Formula; Symmetry; Case; Functional; Remark; Result
a-InGaZnO4 (cooling rate 270 K/ps); -; "In atom (neighbours O at 2.10, 2.10, 2.13 and 2.14 Å; H at 2.06 Å; nearest metal Zn at 3.05 Å; 2.06 Å from the defect) at interstitial H (charge 0; as H on metal; nearest metals Zn at 1.8 Å, In at 2.1 Å, In at 2.7 Å, Ga at 3.2 Å and In at 3.5 Å)"; r²SCAN; "a learned potential made the glass; the structure isn't a minimum in HSE06; this form is never the stable one in HSE06"; "s-orbital spin population in the atom's PAW sphere -0.009 electrons; spin-up minus spin-down p occupancy of the atom's PAW sphere 0.006 electrons; spin-up minus spin-down d occupation in the atom's PAW sphere 0.018 electrons"
wurtzite-type GaN with scandium substituted on 50% of the cation sites; -; (0001) film, equibiaxial strain +1%, one SQS realization, cell contents Ga24Sc24N48; r²SCAN+rVV10; not checked against measurements; "a lattice parameter 3.417 Å; c-axis lattice parameter 5.005 Å"
tetragonal P42/nmc ZrO2 with Ba substituting 6.25% of the cation sites and charge-compensating vacancies on 3.12% of the O sites; -; in-plane lattice fixed to the polar phase's (001) plane at -2% biaxial strain, most stable orientation of this phase, one Zr30Ba2O62 special quasirandom structure; LDA; "not checked against measurements; the tetragonal cell is distorted, and is tetragonal only on average"; "pseudocubic short-axis length 4.911 Å; intermediate-length cell edge in the pseudocubic setting 5.149 Å; pseudocubic long-axis length 5.180 Å"
amorphous WO3 with 4.1 OH per nm² (a model of tungsten's native oxide); -; reaction OH* + aniline → NHPh* + H2O, 1.46 nm² cell, gas at 10 Pa; transition-state theory on r²SCAN+rVV10; "this method missed its lab check on sticking probabilities; an upper limit; from a constrained structure, not a true saddle; one patch of a glass that a learned potential made; with estimated vibrations"; "log10 of the site-normalised net rate (s⁻¹) at 150 °C, parallel reactions not considered -9.5; log10 of the site-normalised net rate (s⁻¹) at 250 °C, parallel reactions not considered -7.8; log10 of the site-normalised net rate (s⁻¹) at 350 °C, parallel reactions not considered -6.7; log10 of the site-normalised net rate (s⁻¹) at 450 °C, parallel reactions not considered -5.8"
the reaction SiH* → H* + Si* on W(110); -; -; r²SCAN+rVV10//rev-vdW-DF2; not checked against measurements; energy change of the surface reaction, each species adsorbed on its own -0.41 eV
gaseous Ti(SH)3; -; name: tris(sulfanyl)titanium; CCSD(T)//ωB97X-D3(BJ); not checked against measurements; "E(neutral) − E(anion) with both at the neutral equilibrium geometry 1.34 eV; electron affinity (adiabatic) 1.75 eV; first VDE of the corresponding monoanion 2.12 eV"
NMe3 adsorbed on Si(100)-(2×1), with one OH and one H on each dimer, and every OH on the same side of the row; -; molecular adsorption, coverage 0.85 nm⁻²; r²SCAN+rVV10; -; "minimum H-bond length, surface O-H···N (H···acceptor distance) 1.56 Å; largest C-N bond length change, adsorbed minus free molecule 0.013 Å"
gas-phase ion-pair dissociation e⁻ + PdCl2 → PdCl⁺ + Cl⁻ + e⁻; -; -; CCSD(T)//ωB97X-D3(BJ); not checked against measurements; thermochemical threshold E_th(0 K) 8.44 eV
pre-abstraction complex for RhCl(PF3)2 + CH3 → Rh(PF3)2 + CH3Cl (gas phase); -; S = 1/2; PBE0-D3(BJ)//ωB97X-D3(BJ); not checked against measurements; enthalpy change from the free reactants at 298 K -109.1 kJ mol⁻¹
a-HfO2 functionalized with OH at 6.7 groups/nm²; -; "F atom (bonded to H; accepting an H bond from O) of intact adsorbed HF, adsorbate coverage of 0.84 per nm²"; PBEsol ΔSCF on r²SCAN+rVV10 geometries; "not checked against measurements; one small patch, and a learned potential made the glass; partly dissociated, with a bond stretched by over 18%; at best metastable, as a reacted form is lower"; E_B(F 1s) − E_B(F 1s, F bonded to H in HF gas) -5.03 eV
hexagonal La2O3; -; migration of the Sn interstitial, path: the lowest for long-range travel within one plane, charge +4; HSE06; "a rival form or path lies close; not checked against measurements"; "migration volume ΔV_m = ∂E_m/∂P 8.3 Å^3; ∂E_m/∂ε_biax in the (001) plane, tensile strain positive -33 meV/%; lower limit over orientations of the slope of hopping barrier versus tensile strain, uniaxial loading along [100] -41 meV/%; max. dE_m/dε over orientations (uniaxial stress ∥ [100], tensile ε > 0) 13 meV/%"
amorphous indium gallium zinc oxide with an atomic ratio of In:Ga:Zn = 2:1:2; -; "O atom (bonded to 1 In and 3 Ga; 2.77 Å from the defect) at an O vacancy holding two H (charge +2; as one H on metal and a hydroxyl; the missing O was bonded to 2 In, 1 Ga and 1 Zn; nearest metals Zn at 1.9 Å, In at 2.2 Å, Ga at 2.4 Å, In at 2.6 Å and Zn at 3.2 Å)"; LAK on r²SCAN geometries; "such values missed their lab check; a learned potential made the glass"; ¹⁷O C_Q 1.60 MHz
product complex for the gas-phase protonolysis reaction NbF5 + HI → NbF4I + HF; -; multiplicity = 1; ωB97X-D3(BJ); -; "d(H–F) for the bond formed by the reaction 0.95 Å; Mayer bond order for the hydrogen–fluorine bond established in the course of the reaction 0.88"
bare (111) surface of Cu2O; -; ordered monolayer of the carboxylic acid C13H26O2 (R-COOH → RCOO* + H*, R = dodecyl, H* on a surface anion), molecular coverage 4.84 nm⁻², 3 per periodic cell; BEEF-vdW on rev-vdW-DF2 geometries; "not checked against measurements; a non-stoichiometric surface may be more stable; not every molecule is bonded to the surface; protons moved, so the layer isn't quite the equation's product; includes a rearrangement of the surface"; average reaction energy per adsorbate (uncoated surface and gas as reference, negative = favourable) -1.72 eV
TiSi2; Fddd; Pt on Si's site; optB86b-vdW on r²SCAN geometries; not checked against measurements; solution energy of Pt relative to bulk Pt and bulk Si 0.68 eV
gas-phase reaction [InCl2I]2 → 2 InCl2I; -; -; CCSD(T)//PBE0-D3(BJ); -; dissociation enthalpy at 298 K 123.7 kJ mol⁻¹
H2 on H/Mo(321) at an H precoverage of 13.5 atoms/nm²; -; simulation cell of 1.11 nm² in the surface plane; rev-vdW-DF2; this method missed its lab check on clean surfaces; energy of adsorption (negative = exothermic) -0.21 eV
Nb2InC MAX phase; -; r2SCAN-relaxed structure; PBEsol + Boltzmann transport with a constant relaxation time; the same calculation in r2SCAN missed its lab check on Hall coefficients for a constant mean free path; "ordinary R_H (B ∥ a, B → 0, 295 K) -4.27 ×10⁻¹⁰ m³/C; ordinary weak-field Hall coefficient at 295 K with the field along the c axis (negative for electron-like carriers) -0.289 ×10⁻¹⁰ m³/C; ordinary ⟨R_H⟩ (295 K, B → 0, orientation average) -2.94 ×10⁻¹⁰ m³/C"
gas-phase ion-pair formation e⁻ + SiH3(tBu) → SiH3⁻ + tBu⁺ + e⁻; -; -; ωB97M-V//ωB97X-D3(BJ); not checked against measurements; thermochemical threshold E_th(0 K) 8.55 eV
vapor-phase conversion of RhCl(CO)2 and Zn(C2H5)2 into Rh(C2H5)(CO)2 and Zn(C2H5)Cl by exchange of ligands; -; -; PW6B95-D3(BJ)//ωB97X-D3(BJ); not checked against measurements; enthalpy of reaction at 298 K -91.8 kJ mol⁻¹
gaseous [Hf(NCO)4]2; -; -; PBE0-D3(BJ); -; "shortest Hf-N bond length (center to ligand) 2.003 Å; longest Hf–N distance from central atom to ligand 2.289 Å; central Hf atomic charge from intrinsic atomic orbitals 1.55 e; q_Bader(Hf), central atom 2.66 e; interatomic distance between the two central atoms 3.641 Å"
dissociation of an isolated WH2Cl4 molecule into WHCl4 and H⁻ upon capture of a free electron; -; -; B2GP-PLYP-D3(BJ)//ωB97X-D3(BJ); not checked against measurements; thermochemical threshold E_th(0 K) 1.47 eV
aqueous cleavage of the Si-O bond of Si(OH)-O at a corner of the cage Si4O6, whose other corners bear H (a cluster model of SiO2) by HF2⁻; -; 3 additional explicit water molecules, 1 M etchant, associative mechanism; r²SCAN-D4/SMD//B3LYP-D4; this method missed its lab check; "ΔG of the reactant complex vs. separated reactants (25 °C) 5.7 kJ mol⁻¹; relative Gibbs energy of TS1 (Si-F formation, 25 °C, separated reactants taken as zero) 26.3 kJ mol⁻¹; Gibbs free energy of the intermediate (adduct) relative to the separated reactants at 25 °C 1.2 kJ mol⁻¹; ΔG of TS2 vs. separated reactants (Si–O cleavage, 25 °C) 12.4 kJ mol⁻¹; free energy of the product complex with respect to the isolated reactants at 25 °C -72.8 kJ mol⁻¹"
beta-Ga2O3; C2/m; interstitial C, charge +3, spin 1/2, about Cs symmetry; r²SCAN on HSE06 geometries; this charge is never the stable one; "total spin population on the C atoms 0.57 electrons; total spin population on the Ga atoms 0.08 electrons; total spin population on the O atoms 0.35 electrons"
OSG network (SiCOH) of composition Si27C18O45H54 with 1.5 silicon atoms per CH3 group; -; one Ne atom, static structure, most stable location in one simulation box, center-to-nearest-atom distance in undisturbed glass: 2.35 Å, shortest contact: Ne···H 2.49 Å; r²SCAN+rVV10; the glass is a bond-switching model; "harmonic vibrational frequency of the guest's highest mode with the glass atoms frozen 100 cm-1; harmonic vibrational frequency of the guest's 2nd highest mode with the glass atoms frozen 70 cm-1; 3rd highest harmonic vibrational wavenumber of the guest in the rigid glass 60 cm-1"
gas-phase ion-pair formation e⁻ + WCp2H2 → WCpH2⁺ + Cp⁻ + e⁻; -; -; r²SCAN-D4//ωB97X-D3(BJ); not checked against measurements; thermochemical threshold E_th(0 K) 10.35 eV
amorphous indium gallium zinc oxide with an atomic ratio of In:Ga:Zn = 10:1:1; -; "H atom (neighbours In at 1.81 Å (which has 5 O), In at 1.88 Å (4 O); nearest O at 2.61 and 2.64 Å) at an O vacancy holding two H (charge 0; as two H on metals; the missing O was bonded to 4 In; nearest metals In at 2.1 Å, In at 2.2 Å, In at 2.3 Å, In at 2.3 Å and In at 3.4 Å)"; LAK on r²SCAN geometries; "such values missed their lab check, which had only other elements; a learned potential made the glass"; "²H quadrupolar coupling constant (C_Q) 0.077 MHz; EFG asymmetry parameter η 0.15"
reaction Pt(CH3)(CO)* → Pt(CH3)* + CO* on Si-terminated PtSi(011) (axes b < a < c); -; -; harmonic transition-state theory on optB88-vdW//rev-vdW-DF2; "the same calculation in rev-vdW-DF2 missed its lab check on barriers; a pose with a barely broken bond is lower"; "lg(k_fwd/s⁻¹) at 200 °C 2.9; lg(k_fwd/s⁻¹) at 300 °C 4.6; lg(k_fwd/s⁻¹) at 400 °C 5.8"
wurtzite ZnO(0001) hydroxylated with 5.6 bridging OH per nm², after substitution of 0.9 OH per nm² by F; -; reaction OH(surface) + 1/2 F2(g) → F(surface) + 1/2 O2(g) + 1/2 H2(g), lateral cell area of 1.08 nm²; rev-vdW-DF2//r²SCAN+rVV10; "not checked against measurements; the polar slab has an unscreened field"; mean reaction energy between zero coverage and this coverage -0.66 eV
the gas-phase dissociative electron attachment e⁻ + HfCpF → HfCp + F⁻; -; -; CCSD(T)//ωB97X-D3(BJ); "not checked against measurements; spin-contaminated"; thermochemical threshold E_th(0 K) 3.45 eV
CrB-type HfAl; -; -; r²SCAN+rVV10//rev-vdW-DF2; -; harmonic formation enthalpy at 298 K -0.453 eV/atom
180-degree domain wall on (10-10) in R3c-phase LiTaO3; -; X wall with the lattice strained +1% along both directions normal to the polar axis; r²SCAN+rVV10; not checked against measurements; "calculated energy band gap (of a single domain, on the supercell's k-mesh) 4.35 eV; calculated energy band gap (with the walls, on the supercell's k-mesh) 3.95 eV; VBM shift relative to a single domain 0.05 eV; ΔE_c relative to a single domain -0.35 eV"